crystal, space group, theory, remark, formation energy [eV per atom]
Sr4ZnAu, P4/mmm, r2SCAN, -, -0.26
SrHfPd₂, "P4/mmm, tetragonal", optB86b-vdW, -, -0.64
RbTaO₃, "R-3, rhombohedral", r2SCAN, -, -2.85
RbAgSeTe₂, "C2/c, monoclinic", MACE-MPA-0 (machine-learned potential), -, -0.42
Ba2CeRuO6, Fm-3m, r2SCAN, -, -2.75
TiCo₃Al₂, "P4/mmm, tetragonal", r2SCAN, doubtful, -0.51
Te5Se3O16, Pm, MACE-MPA-0+D3(BJ) (machine-learned potential), doubtful: it relaxed to a cell whose proportions differ from the given one's by over 8%, -1.11
NaAgS, "F-43m, cubic", PET-OMAD-S (machine-learned potential), -, -0.54
Ag₄Zn₂Si₂Se₅S₃, "P1, triclinic", r2SCAN, -, -0.53
Sc₅YN₆, "P2/m, monoclinic", r2SCAN, -, -2.15
InAlPSb, "P-4m2, tetragonal", PET-OMAD-S (machine-learned potential), -, -0.18
CaAuZn₂Ge, "I4mm, tetragonal", r2SCAN+SOC, -, -0.52